{"formula": "cubic double perovskite Ba2MgWO6", "case": "temperature: 300", "xc": "HSE06", "lattice thermal conductivity along c at 300 K by the Boltzmann equation in HSE06 [W/(m K)]": 6.59}
{"formula": "L12 MnZn3", "sg": "Pm-3m, no. 221", "xc": "r²SCAN", "net moment [μB/atom]": 0.00}
{"formula": "Gd3CuO6", "sg": "Amm2, no. 38", "xc": "r2SCAN+U", "energy of formation [eV/atom]": -2.98}
{"formula": "BaSr2Ga4", "sg": "Immm, no. 71", "xc": "r²SCAN", "energy of formation [eV/atom]": -0.51}
{"formula": "Li4Ta3NbO12", "sg": "R3, no. 146", "xc": "r2SCANh", "energy of formation [eV/atom]": -2.92}
{"formula": "Ga2ZrO5", "sg": "Pnma, no. 62", "xc": "r²SCAN", "volume [Å³/atom]": 10.8}
{"formula": "Ba6PtCu", "sg": "Amm2", "xc": "r²SCAN", "volume [Å³/atom]": 46.9}
{"formula": "DyTaN2", "sg": "Pnma, no. 62", "xc": "r2SCAN, quasi-harmonic to first order", "mean linear thermal expansion at 300 K by r2SCAN [10⁻⁶/K]": 6.1, "mean linear thermal expansion from 300 to 1000 K by r2SCAN [10⁻⁶/K]": 6.99, "mean Grüneisen parameter at 300 K by r2SCAN": 1.59, "thermal pressure coefficient at 300 K by r2SCAN [MPa/K]": 4.20}
{"formula": "Fe2AlB2", "sg": "Cmmm, no. 65", "case": "(061) surface plane", "xc": "r²SCAN", "surface energy [J/m2]": 2.40}
{"formula": "V2Si2O7", "sg": "P-1, no. 2", "xc": "r2SCAN+U", "bulk modulus [GPa]": 175}
{"formula": "ZnHfN2", "sg": "P3m1, no. 156", "xc": "an optimally tuned hybrid (PBE-based, with a spin-orbit correction)", "computed excess of the least direct gap over the band gap, by the optimally tuned hybrid [eV]": 0.32}
{"formula": "HfVF6", "sg": "Fm-3m", "xc": "HSE06", "computed band gap [eV]": 3.87}
{"formula": "U2Co2In", "sg": "P4/mbm", "xc": "LDA", "energy of formation [eV/atom]": -0.09}
{"formula": "rhombohedral SnTe", "xc": "HSE06", "computed band gap [eV]": 0.34, "measured": "SnTe (phase not stated): band gap 0.3 eV (8e+20 carriers per cm³, 4.2 K, p-type, tunnelling)"}
{"formula": "wurtz-stannite Li2CdSnS4", "case": "(120) surface plane", "xc": "r2SCAN+rVV10", "surface energy [J/m2]": 0.42}
{"formula": "MgTiN2", "sg": "R-3m", "xc": "Meep, on r2SCAN with the gap of HSE06", "efficiency of a flat lens's zone at 633 nm [%]": 77.9}